Crystal; Space group; System; Theory; Result
D022 TaNi3; I4/mmm; +2.4% biaxial strain in the (100) plane, other dimensions held; HSE06; "DOS within ~0.2 eV of EF 0.268 states/eV per atom; mean carrier speed at the Fermi energy 6.206 10⁵ m/s; E(ε) − E(0) 21.25 meV atom⁻¹; mean biaxial stress (tension positive) 11.16 GPa"
Hf5Mo; Cmmm; -; PBEsol; "DOS within ~0.2 eV of EF 1.053 states/eV per atom; Hill shear modulus 54.49 GPa; modulus of elasticity (Hill average) 142.3 GPa; νH 0.306; isotropic aggregate VP 3.814 km s⁻¹; S-wave velocity of the polycrystalline material 2.016 km s⁻¹"
Zn₄Ni₃Hf; I4/mmm; -; PBEsol+SOC; DOS within ~0.2 eV of EF 0.482 states/eV per atom
TiAg; Pmma; +2.4% biaxial strain in the (010) plane; PBEsol; "DOS within ~0.2 eV of EF 1.255 states/eV per atom; mean carrier speed at the Fermi energy 2.970 10⁵ m/s; largest atomic spin magnetic moment 0.000 μ_B; mean biaxial stress (tension positive) 4.821 GPa; spin polarisation in the vicinity of the Fermi level 0.67 %"
LiPd₇; Fm3̄m; -; PBEsol; DOS within ~0.2 eV of EF 1.374 states/eV per atom
HfLaP₂; R3̄m; -; MS2; "DOS within ~0.2 eV of EF 0.353 states/eV per atom; mean carrier speed at the Fermi energy 6.735 10⁵ m/s"
HfYB₄; Immm; -; LDA; DOS within ~0.2 eV of EF 0.207 states/eV per atom
Ti₃B₄; Immm; -; SG4; DOS within ~0.2 eV of EF 0.343 states/eV per atom
In₄NAs₃; Amm2; -; HSE12+SOC; DOS within ~0.2 eV of EF 0.056 states/eV per atom
CdZnPb2Sb4; I-4; -; optB88-vdW; DOS within ~0.2 eV of EF 0.144 states/eV per atom
IrCuAl2; P4/mmm; -; GAM; "DOS within ~0.2 eV of EF 0.301 states/eV per atom; mean carrier speed at the Fermi energy 5.979 10⁵ m/s"
PbSi₃; Fmm2; -; SCAN; DOS within ~0.2 eV of EF 0.037 states/eV per atom
WAlCN; P3m1; -; AM05; "DOS within ~0.2 eV of EF 0.248 states/eV per atom; mean carrier speed at the Fermi energy 3.974 10⁵ m/s"
Au₂Tl₂Se₃S; Amm2; -1.2% strain applied along the [010] axis; AM05; DOS within ~0.2 eV of EF 0.082 states/eV per atom
VGe₂; Fddd; -; MGGAC; DOS within ~0.2 eV of EF 0.597 states/eV per atom
Sc2Zn4AlGa3; C222; on the lattice of Y2Zn4AlGa3; HSE06; DOS within ~0.2 eV of EF 0.210 states/eV per atom